First-principles data

With optB88-vdW, we obtain for a neutral La vacancy (next to 4 Ru and 10 Sn) in La3Ru2Sn7 (P2/m) (24-atom cell, from the pure elements) (remark: doubtful: it includes the strain energy of another functional's geometry) a formation energy E$_{f}$ of 3.32 eV.